First-principles data

r²SCAN+U gives Sr7CaMn4Fe4O24 [R3m] a magnetisation μ0M of 0.58 T and a spin polarization ratio at the Fermi level of -6 %.
r²SCAN gives intermetallic LaNi9Zn2 [P4/mbm] a magnetisation μ0M of 0.34 T and a spin polarization ratio at the Fermi level of -59 %.
r²SCAN+U gives the lanthanum molybdenum oxide La2Mo2O7 [I4_1/a] a magnetisation μ0M of 0.31 T.
r²SCAN gives intermetallic Rh2Pd3 [R-3m] a magnetisation μ0M of 0.10 T and a spin polarization ratio at the Fermi level of 6 %.
r²SCAN predicts that the scandium palladium telluride Sc7Pd2Te2 [Imm2] has a magnetisation μ0M of 0.032 T and a spin polarization ratio at the Fermi level of 3 %.
r²SCAN gives the zirconium iron silicide Zr4FeSi [P4/mcc] a magnetisation μ0M of 0.083 T and a spin polarization ratio at the Fermi level of -2 %.
r²SCAN+U+rVV10 gives the cobalt manganese oxide CoMn2O6 [C2/m] a magnetisation μ0M of 0.88 T.
r²SCAN gives intermetallic Co2NiIr2 [P-1] a magnetisation μ0M of 1.03 T and a spin polarization ratio at the Fermi level of -21 %.
r²SCAN+U predicts that the indium vanadium oxide In2V2O7 [Fd-3m] has a magnetisation μ0M of 0.20 T.
r²SCAN predicts that Ti2MnGa2 [P4/mbm] has a magnetisation μ0M of 0.25 T and a spin polarization ratio at the Fermi level of -38 %.
r²SCAN gives WFeCo [Imma] a magnetisation μ0M of 1.25 T and a spin polarization ratio at the Fermi level of -7 %.
r²SCAN gives the europium ruthenium germanide EuRu2Ge2 [I4/mmm] a magnetisation μ0M of 0.87 T and a spin polarization ratio at the Fermi level of 50 %.